DFT results

Formula  Space group  System  Theory  Remark  Result
CaBi2SnO6  R3  -  LMBJ  doubtful  directionally averaged hole effective mass (harmonic mean) 7.672 m₀
BaLaNSe  Pca21, orthorhombic  -  r2SCAN  -  directionally averaged hole effective mass (harmonic mean) 1.568 m₀
BaAl2ZrO6  I-42m, tetragonal  -  r2SCAN  -  directionally averaged hole effective mass (harmonic mean) 1.020 m₀
C12F8N4O2  C2/m, monoclinic  -  MGGAC  doubtful  directionally averaged hole effective mass (harmonic mean) 4.943 m₀
SeOI2  Pmmn, orthorhombic  -  r²SCAN+D3(BJ)  doubtful  directionally averaged hole effective mass (harmonic mean) 2.013 m₀
C4H6N2Se3  P21/c  on the lattice of C4H6N2S3  LDA  -  directionally averaged hole effective mass (harmonic mean) 2.358 m₀
In2SbAsS6Se2  P1, triclinic  -  PBEsol  doubtful  directionally averaged hole effective mass (harmonic mean) 1.087 m₀
calcium gallium sulfide  I4/m, tetragonal  -  mBEEF  doubtful  directionally averaged hole effective mass (harmonic mean) 0.903 m₀
Ba3SrPb2O8  Amm2, orthorhombic  at the lattice parameters of Ba3SrSn2O8  r2SCAN  doubtful  directionally averaged hole effective mass (harmonic mean) 0.572 m₀
calcium manganate  Cmcm, orthorhombic  -  r2SCAN  doubtful  directionally averaged hole effective mass (harmonic mean) 4.261 m₀
GaAl3P2Sb2  Amm2, orthorhombic  -  LDA  -  directionally averaged hole effective mass (harmonic mean) 0.175 m₀
calcium silicon nitride  P4/nmm, tetragonal  -  MGGAC  doubtful  directionally averaged hole effective mass (harmonic mean) 0.892 m₀
MgSnP2O8  C2/m, monoclinic  -0.5% (010) biaxial strain  PBEsol  doubtful  directionally averaged hole effective mass (harmonic mean) 1.960 m₀
CaSnC2O6  R-3  +3% biaxial strain in the (0001) plane, other dimensions held  PBEsol  doubtful  directionally averaged hole effective mass (harmonic mean) 2.555 m₀
C14H24Pb2  C2/m  -  HSE06+D3  doubtful  directionally averaged hole effective mass (harmonic mean) 3.194 m₀
TlC4O2F2  P-1, triclinic  under uniaxial strain of -1.5% in the [010] direction  r2SCAN  -  directionally averaged hole effective mass (harmonic mean) 2.760 m₀; strain energy per atom 0.250 meV atom⁻¹; applied uniaxial stress (σ > 0 for tension) -0.270 GPa